DFT results

formula	symmetry	system	functional	result
La2TiGeO7	Cmc21	+1.5% shear strain between [001] and [100]	r²SCAN	electron effective mass 2.98 mₑ
Sn₃GeTe₄	P2/c	under uniaxial strain of +1.5% in the [001] direction	GGA-PBEsol	E(ε) − E(0) 0.753 meV atom⁻¹; applied uniaxial stress (σ > 0 for tension) 0.669 GPa